Computed values

rhombohedral magnesium molybdenum indium oxide (Mg2MoInO6) (space group R3)
functional: LDA
calculated bandgap energy: 0.00 eV

Ba6GaBiSb (space group P-6)
functional: r2SCAN
ΔE_f: -0.79 eV/atom

orthorhombic Au-In compound AuIn (space group Pnma), uniaxially strained by +3.6% along [100]
functional: MACE-MPA-0 (machine-learned potential)
V/N: 22.2 Å³/atom

trigonal strontium titanium vanadium oxide (SrTiV2O8) (space group P-3m1), initial structure: P-3m1
functional: r2SCAN
ΔE_f: -2.98 eV/atom

tetragonal Ru2PtNiBa2Ge4 (space group P-4m2), +1.5% (001) biaxial strain
functional: PET-MAD-S 1.6 (machine-learned potential)
V/N: 21.7 Å³/atom

tetragonal Cr-Pt-Ni compound CrPt4Ni3 (space group I4/mmm)
functional: PET-OMat-S (machine-learned potential)
V/N: 13.5 Å³/atom

hexagonal Mg-Pt-Ga-Pb compound Mg4Pt2GaPb (space group P-6m2)
functional: mBEEF
V/N: 18.9 Å³/atom

hexagonal Sc4InC2Pb (space group P-6m2)
functional: WC
near-Fermi-level density of states (DOS, window half-width ≈ 0.2 eV): 0.461 states/eV per atom

orthorhombic iron aluminum germanide (FeAlGe) (space group Pnma)
functional: PBEsol+DMFT
maximum dynamically screened moment of a d shell in the paramagnetic state: 0.823 μB
highest instantaneous on-site magnetic moment of the d electrons: 1.795 μB
quasiparticle mass enhancement 1/Z: 2.841

rhombohedral sodium lutetium chloride (Na3LuCl6) (space group R-3)
functional: r2SCAN
G_Hill: 11.21 GPa
polycrystalline Young's modulus (Hill): 29.13 GPa
second-order elastic constant C11: 34.47 GPa
second-order elastic constant C12: 15.09 GPa
second-order elastic constant C13: 19.47 GPa

trigonal NiMnS2O8 (space group P-3m1)
functional: PBEsol+DMFT
maximum dynamically screened moment of a d shell in the paramagnetic state: 4.902 μB
highest instantaneous on-site magnetic moment of the d electrons: 4.912 μB

cubic Cu-Ir compound CuIr7 (space group Fm-3m), -3% (001) biaxial strain
functional: r2SCAN
energy relative to the unstrained structure: 42.58 meV per atom
avg. in-plane stress (+ = tension): -17.35 GPa

cubic hafnium molybdenum silicide (Hf6MoSi) (space group Pm-3)
functional: MS-PBEl
ΔE_f: -0.03 eV/atom

hexagonal PuNaCO5 (space group P6_3/mmc), +2.4% (11-20) biaxial strain
functional: HSE06
magnetization M: 0.38 μ_B/atom

triclinic C12H8N2Se4 (space group P-1)
functional: DD-RSH-CAM
calculated bandgap energy: 1.68 eV

tetragonal titanium monosilicide (space group P4/mmm), in the TiAl lattice
functional: HSE06
calculated bandgap energy: 0.00 eV
expt.: unstrained TiSi (Pnma): band gap 0 eV (metallic, no gap)